In the lab, unstrained O3W (P21/c) shows a smallest direct gap of 3.5 eV (direct optical gap, photoelectrochemical). With HSE, we obtain for cubic O3W (+2.25% shear strain between [001] and [110]) a calculated smallest direct gap of 2.779 eV, an energy relative to the unstrained cell of 1.676 meV/atom and a shear stress of 1.765 GPa.